{"formula": "diamond cubic Si", "sg": "Fd-3m", "case": "H_i–Ge_Si, spin magnetic moments of 0 and 1 μB in charge states +1 and 0, respectively", "xc": "HISS", "remark": "one charge is never the lowest (negative U); such values missed their lab check", "ΔE_rel at q = +1, initial geometry q = 0 [eV]": 0.06, "Huang–Rhys factor in charge state +1, starting from the geometry of charge state 0": 2.2, "effective phonon energy ħΩ in charge state +1, along the +1/0 configuration coordinate [meV]": 28, "ΔE_rel at q = 0, initial geometry q = +1 [eV]": 0.05, "Huang–Rhys factor in charge state 0, starting from the geometry of charge state +1": 2.1, "effective phonon energy ħΩ in charge state 0, along the +1/0 configuration coordinate [meV]": 23}
{"formula": "wurtzite GaN", "sg": "P63mc", "case": "Na on Ga's site, net spin 1 μB at charge -1 and 0 μB at charge -2", "xc": "DFT-HSE06", "remark": "such values missed their lab check", "ΔE_rel at q = -1, initial geometry q = -2 [eV]": 0.50, "Huang–Rhys factor in charge state -1, starting from the geometry of charge state -2": 12, "effective phonon energy ħΩ in charge state -1, along the -1/-2 configuration coordinate [meV]": 35, "ΔE_rel at q = -2, initial geometry q = -1 [eV]": 0.62, "Huang–Rhys factor in charge state -2, starting from the geometry of charge state -1": 14, "effective phonon energy ħΩ in charge state -2, along the -1/-2 configuration coordinate [meV]": 40}
{"formula": "α-quartz SiO2", "sg": "P3_221", "case": "point defect P_Si, spin magnetic moments of 0 and 1 μB in charge states +1 and 0, respectively", "xc": "DFT-HSE06", "remark": "one charge is never the lowest (negative U); such values missed their lab check", "ΔE_rel at q = +1, initial geometry q = 0 [eV]": 3.77, "Huang–Rhys factor in charge state +1, starting from the geometry of charge state 0": 89, "effective phonon energy ħΩ in charge state +1, along the +1/0 configuration coordinate [meV]": 40, "effective phonon energy ħΩ in charge state 0, along the +1/0 configuration coordinate [meV]": 43, "emission FWHM at 0 K for hole capture in charge state 0 [eV]": 0.85}
{"formula": "m-HfO2", "case": "point defect S_O, oxygen site having 3 hafnium neighbours, mean distance 2.08 Å, excess of spin-up over spin-down worth 0 μB at charge +6 and 1 μB at charge +5, charge +6 relaxed to a metastable form", "xc": "DFT-r2SCAN", "remark": "it has rearranged away from the named sites; the same atoms are lower as another defect; one charge is never the lowest (negative U); an unsure charge correction; from an extrapolated curve; such values missed their lab check", "ΔE_rel at q = +6, initial geometry q = +5 [eV]": 1.56}
{"formula": "4H-SiC", "case": "V_C–As_Si, Si_h–C_k site pair, total magnetization 1 μ_B (q = 0) and 0 μ_B (q = -1)", "xc": "DFT-HSE06", "remark": "such values missed their lab check", "ΔE_rel at q = 0, initial geometry q = -1 [eV]": 0.54, "Huang–Rhys factor in charge state 0, starting from the geometry of charge state -1": 16, "effective phonon energy ħΩ in charge state 0, along the 0/-1 configuration coordinate [meV]": 28, "ΔE_rel at q = -1, initial geometry q = 0 [eV]": 0.52, "Huang–Rhys factor in charge state -1, starting from the geometry of charge state 0": 13, "effective phonon energy ħΩ in charge state -1, along the 0/-1 configuration coordinate [meV]": 37}
{"formula": "sapphire (Al2O3)", "case": "point defect P_Al, spin magnetic moments of 1 and 0 μB in charge states -3 and -4, respectively", "xc": "DFT-HSE06", "remark": "one charge is never the lowest (negative U); an unsure charge correction; such values missed their lab check", "ΔE_rel at q = -3, initial geometry q = -4 [eV]": 1.77, "Huang–Rhys factor in charge state -3, starting from the geometry of charge state -4": 40, "effective phonon energy ħΩ in charge state -3, along the -3/-4 configuration coordinate [meV]": 38, "ΔE_rel at q = -4, initial geometry q = -3 [eV]": 1.98, "Huang–Rhys factor in charge state -4, starting from the geometry of charge state -3": 40, "effective phonon energy ħΩ in charge state -4, along the -3/-4 configuration coordinate [meV]": 44}
{"formula": "beta-Si3N4", "sg": "P63/m", "case": "P on Si's site, net spin 0 μB at charge +1 and 1 μB at charge 0", "xc": "DFT-r2SCAN", "remark": "one charge is never the lowest (negative U); from an extrapolated curve; such values missed their lab check", "ΔE_rel at q = 0, initial geometry q = +1 [eV]": 1.19, "Huang–Rhys factor in charge state 0, starting from the geometry of charge state +1": 20}
{"formula": "ZnGaInO4", "sg": "P2/m", "case": "V_O–Al_Zn, ordered cation arrangement, at the O site with 2 Ga and 2 Zn nearest neighbours, mean distance 2.03 Å, net magnetization 1 μB in charge state +2 and 0 μB in charge state +1, metastable structure in charge state +2", "xc": "DFT-r2SCAN", "remark": "one charge is never the lowest (negative U); the pair isn't bound at some charges; such values missed their lab check", "ΔE_rel at q = +2, initial geometry q = +1 [eV]": 1.10, "Huang–Rhys factor in charge state +2, starting from the geometry of charge state +1": 53, "effective phonon energy ħΩ in charge state +2, along the +2/+1 configuration coordinate [meV]": 17, "ΔE_rel at q = +1, initial geometry q = +2 [eV]": 1.04, "Huang–Rhys factor in charge state +1, starting from the geometry of charge state +2": 44, "effective phonon energy ħΩ in charge state +1, along the +2/+1 configuration coordinate [meV]": 19}